{"compound": "SrLaPd2As2", "space_group": "No. 44", "method": "r²SCAN", "incompressibility [GPa]": 85}
{"compound": "W3SeS5", "space_group": "No. 8", "method": "GFN1-xTB (tight binding)", "remark": "doubtful: it relaxed to a cell whose proportions differ from the given one's by over 8%", "incompressibility [GPa]": 61}